Simulation summary

PBE predicts that Fe3Co2Ni [Cmmm] has a net magnetization of 2.06 μB per atom.
r2SCAN predicts that Pd2MnNiO4 [C2/m] has a net magnetization of 0.62 μB per atom.
PBE+U gives Ca2CoGe2O7 [#113] a net magnetization of 0.00 μB per atom.
LAK predicts that Mn2FePd3 intermetallic [#65] has a net magnetization of 2.01 μB per atom.
PBEsol gives the strontium ruthenium niobium oxide Sr2RuNbO6 [#123] (uniaxial strain ε = -2% along [001]) a net magnetization of 0.05 μB per atom.
PBE predicts that ordered Na0.5Li0.5MnS2 [#25] (+1% equibiaxial strain in (001)) (remark: not the ground state) has a net magnetization of 1.00 μB per atom.
PBE gives LaCoIn4 intermetallic [#63] a net magnetization of 0.00 μB per atom.
PBEsol predicts that FePdPt2 [Pmmm] (+2.25% shear strain between [010] and [100]) has a net magnetization of 0.00 μB per atom.
PBE+U gives the barium rhodium chromium oxide Ba3RhCrO6 [#167] a net magnetization of 0.00 μB per atom.
PBE gives the ruthenium niobium oxide RuNbO4 [#65] (+1.2% equibiaxial strain in (001)) a net magnetization of 0.17 μB per atom.
PBE+rVV10L gives HfTiV2O8 [Imm2] a net magnetization of 0.17 μB per atom.
WC predicts that Fe8Co7Ni [P4/mmm] has a net magnetization of 2.23 μB per atom.
LDA gives 1T-Li2MnO2 (+1.5% strain along [0001], no Poisson relaxation) a net magnetization of 1.00 μB per atom.
LAK gives the lithium magnesium manganese oxide LiMg2Mn3O8 [#160] a net magnetization of 0.57 μB per atom.
PBEsol gives a 2D sheet of Br4CoCr3S4 (+1.2% uniaxial strain along the shortest lattice vector) a net magnetization of 0.75 μB per atom.
PBEsol predicts that Heusler AlMnNi2 (+3% strain along [001], no Poisson relaxation) has a net magnetization of 1.03 μB per atom.
PBEsol predicts that MnBi2Se4 [C2/m] has a net magnetization of 0.71 μB per atom.
PBE predicts that Zr2VIn2 [P4/mbm] has a net magnetization of 0.00 μB per atom.
PBE+U predicts that the bismuth chromium manganese oxide Bi2CrMnO6 [#15] has a net magnetization of 0.70 μB per atom.
r2SCAN gives the gallium vanadium telluride GaVTe4 [#10] (uniaxial strain ε = -1.5% along [001]) a net magnetization of 0.00 μB per atom.
LDA predicts that STeV [#160] (at 2 GPa) has a net magnetization of 0.05 μB per atom.
optB88-vdW gives Co2PdPt intermetallic [#11] a net magnetization of 1.05 μB per atom.
PBE predicts that the zirconium molybdenum indium telluride Zr2Mo2InTe8 [#44] (+0.5% equibiaxial strain in (001)) has a net magnetization of 0.05 μB per atom.
r²SCAN+rVV10 gives copper difluoride (CuF2) [#61] (uniaxial strain ε = +1% along [100]) a net magnetization of 0.00 μB per atom.